First-principles data

4H-SiC (space group P63mc), Be on Si's site next to interstitial F, 4H polytype, charge 0, spin 1/2, on the hexagonal site of Si, about Cs symmetry, nucleus: Be with 1 F at 1.52 Å and 2 C at 1.71 Å, part of the defect, 2.46 Å from the atom with the most spin | DD-PBE0 on HSE06 geometries | A<sub>iso</sub>(⁹Be): 1.26 MHz | axial component b of the beryllium-9 hyperfine tensor (A∥ = A<sub>iso</sub> + 2b): -1.10 MHz | ⁹Be nuclear quadrupolar coupling constant C<sub>Q</sub>: -2.34 MHz | net unpaired spin inside the atomic Voronoi polyhedron: 0.036 electrons
wurtzite aluminum nitride (space group P6<sub>3</sub>mc, hexagonal), Be-Ge pair (Be<sub>Al</sub>–Ge<sub>Al</sub>), charge +1, spin 1/2, about C1 symmetry, nucleus: Be with 3 N at 1.70 to 1.77 Å, part of the defect, 2.56 Å from the atom with the most spin | HSE | A<sub>iso</sub>(⁹Be): 1.56 MHz | axial component b of the beryllium-9 hyperfine tensor (A∥ = A<sub>iso</sub> + 2b): -0.62 MHz | ⁹Be nuclear quadrupolar coupling constant C<sub>Q</sub>: 1.98 MHz | EFG asymmetry (V<sub>xx</sub> − V<sub>yy</sub>)/V<sub>zz</sub>: 0.27 | net unpaired spin inside the atomic Voronoi polyhedron: 0.008 electrons | atomic s spin population ρ<sub>s</sub> (PAW sphere): -0.001 electrons